## rhombohedral Sn2AsSe (space group R-3m)
SCAN+rVV10 results
computed band gap: 0.00 eV

## rhombohedral BaPbTe2 (space group R-3m)
r²SCAN results
computed band gap: 2.02 eV

## K2ZrWO6 (space group Fm-3m)
HSE06 results
computed band gap: 3.28 eV

## Cs4Cu3Ag (space group Pmm2), +1% biaxial strain in the (001) plane
HISS results
computed band gap: 0.00 eV

## trigonal ordered BiSI0.25Cl0.75 (space group P3m1)
SOGGA results
computed band gap: 1.57 eV

## ZrTaMoSi6 (space group P2)
PBEsol results
computed band gap: 0.00 eV

## tetragonal Li2ZnSiTe4 (space group I-42m)
BLYP+D3(BJ)-ATM results
computed band gap: 1.06 eV

## InGaAl2N4 (space group Pmm2)
HSE06 results
computed band gap: 3.00 eV

## YLiO2 (space group P63/mmc)
MS-PBEl results
computed band gap: 3.82 eV

## SrO2 (space group Pa-3)
DD-PBE0 results
computed band gap: 6.92 eV

## hexagonal Rb2NaP (space group P63/mmc)
ωB97X results
computed band gap: 4.63 eV

## cubic VNb6In (space group Pm-3)
HSE06 results
computed band gap: 0.00 eV